When FGaNaO4P in C2/c is calculated with DFT-r2SCAN, the mean atomic volume is 10.8 Å³/atom.